SOGGA predicts that ordered Sn0.5Ge0.5 (Imm2) has a theoretical VBM–CBM gap of 0.00 eV.